DFT results

Crystal, Space group, System, Method, E_form at the VBM (q = +3) [eV]
Bi2O2S3Sr2, C2/m, "bismuth-site manganese, in the growth limit that most favours this defect", r²SCAN with HSE06 band edges, 0.29